Calculated properties

[DFT (PBEsol)] 8-formula-unit BaZrO3 perovskite supercell with 1 Al substituted for Zr and 1 F for O, stress-free P4 structure, lowest-energy arrangement identified (remark: not checked against measurements; its symmetry isn't settled): lowest zone-center optical phonon (40-atom cell, no LO-TO splitting) = 2 cm-1, highest zone-center optical phonon (40-atom cell, no LO-TO splitting) = 806 cm-1
[DFT (PBEsol)] 8-formula-unit perovskite CaTiO3 cell containing 2 Er in place of Ti and 1 vacant O site, stress-free P1 structure, lowest-energy arrangement identified (remark: not checked against measurements): lowest zone-center optical phonon (39-atom cell, no LO-TO splitting) = 68 cm-1, highest zone-center optical phonon (39-atom cell, no LO-TO splitting) = 789 cm-1
[DFT (PBEsol)] Ruddlesden-Popper Sr4Ti3O10 with 1 K for Sr and 1 Ta for Ti in 2 formula units, lowest arrangement found, stress-free, space group C2 (remark: not checked against measurements): lowest zone-center optical phonon (34-atom cell, no LO-TO splitting) = 54 cm-1, highest zone-center optical phonon (34-atom cell, no LO-TO splitting) = 844 cm-1
[DFT (PBEsol)] 8-formula-unit perovskite SrZrO3 cell containing 2 Er in place of Zr and 1 vacant O site, lowest in energy of the configurations tested, no applied stress, space group Pm (remark: not checked against measurements): lowest zone-center optical phonon (39-atom cell, no LO-TO splitting) = 33 cm-1, highest zone-center optical phonon (39-atom cell, no LO-TO splitting) = 761 cm-1
[DFT (PBEsol)] TiO2 in the rutile structure with Ti partially replaced by Bi and Ta (1 and 1, respectively, in 16 formula units), stress-free P1 structure, lowest-energy arrangement identified (remark: not checked against measurements; the rutile cell can't hold a distortion that may lower it): lowest zone-center optical phonon (48-atom cell, no LO-TO splitting) = 36 cm-1, highest zone-center optical phonon (48-atom cell, no LO-TO splitting) = 804 cm-1
[DFT (PBEsol)] Sr-alloyed rock-salt CaO containing 1 Sr in place of Ca per 16 formula units, stress-free, space group Im-3m (remark: not checked against measurements): lowest zone-center optical phonon (32-atom cell, no LO-TO splitting) = 147 cm-1, highest zone-center optical phonon (32-atom cell, no LO-TO splitting) = 491 cm-1
[DFT (PBEsol)] perovskite BaTiO3 with 2 N for O and 1 O vacancy in 8 formula units, lowest arrangement found, stress-free, space group P1 (remark: not checked against measurements): lowest zone-center optical phonon (39-atom cell, no LO-TO splitting) = 77 cm-1, highest zone-center optical phonon (39-atom cell, no LO-TO splitting) = 958 cm-1
[DFT (PBEsol)] (001)-oriented rock-salt MgO/ZnO superlattice, (m, n) = (3, 1) cation layers, stress σ = 0, space group P4/mmm (remark: not checked against measurements): lowest zone-center optical phonon (16-atom cell, no LO-TO splitting) = 144 cm-1, highest zone-center optical phonon (16-atom cell, no LO-TO splitting) = 600 cm-1
[DFT (PBEsol)] superlattice of alternating (111) layers of perovskite BaTiO3 and CaTiO3, 2 and 2 cation planes in turn, stress-free, space group R3 (remark: not checked against measurements): lowest zone-center optical phonon (40-atom cell, no LO-TO splitting) = 93 cm-1, highest zone-center optical phonon (40-atom cell, no LO-TO splitting) = 799 cm-1
[DFT (PBEsol)] 8-formula-unit perovskite SrTiO3 cell containing 2 Er in place of Ti and 1 vacant O site, stress-free P1 structure, lowest-energy arrangement identified (remark: not checked against measurements): lowest zone-center optical phonon (39-atom cell, no LO-TO splitting) = 47 cm-1, highest zone-center optical phonon (39-atom cell, no LO-TO splitting) = 816 cm-1